crystal & symmetry & system & functional & remark & result \\
\hline
rhombohedral In$_{6}$IrO$_{12}$(21$\bar{3}$4) surface & R$\bar{3}$ & outermost layer O, subsurface In$_{6}$IrO$_{10}$ & r²SCAN & - & filled surface states above valence top 0.33 eV; tensile surface stress averaged over directions 0.8 N/m \\
cubic InAl$_{3}$P$_{4}$ & P$\bar{4}$3m & Si at the Al position ($\mathrm{Si_{Al}}$) & r2SCAN with HSE06 band edges & - & transition level above valence band (+1/0) 2.33 eV; transition level below conduction band (+1/0) 0.08 eV \\
zinc-blende GaAs & F-43m & Mg on Ga's site next to interstitial Li & HSE06 & - & binding energy (positive if they attract) (Mg_Ga(-1) + Li_i(+1) → Mg_Ga–Li_i(0)) 0.36 eV \\
hexagonal NdNi2Al3 & P6/mmm & neutral missing Ni atom (v(Ni)), Ni-rich & r²SCAN & - & formation energy 1.43 eV \\
BiGaTe & Cm & Bi vacancy, site 2a at 0 0 0 & r2SCAN+rVV10 with HSE06 band edges & - & unpaired electrons (charge +1) 0.00; unpaired electrons (charge 0) 1; unpaired electrons (charge -1) 0.00 \\
rhombohedral Cu$_{2}$TeCl$_{6}$ & R$\bar{3}$ & - & r2SCAN+rVV10 & - & energy above hull 63 meV/atom; cohesive energy 2.77 eV/atom; density 3.67 g/cm³; formation energy with spin-orbit coupling -0.694 eV/atom \\
cubic Ga$_{4}$SbAs$_{3}$(210) surface & P$\bar{4}$3m & outermost layer half a layer of Ga, subsurface Ga and 2 As & r2SCAN+rVV10 & - & work function 4.23 eV \\
cubic Ge(SeO$_{3}$)$_{2}$ & Pa$\bar{3}$ & Sb at the Ge position ($\mathrm{Sb_{Ge}}$) & r2SCAN with HSE06 band edges & further charges may be stable & emission width at 300 K (hole capture at charge -1) 0.70 eV \\